formula & symmetry & theory & remark & relative total energy (Imm2 phase taken as zero) [meV/atom] \\
\hline
SnS & P6$_{3}$mc, #186 & DFT (LDA) & doubtful: it includes the strain energy of another functional's geometry & 143.7 \\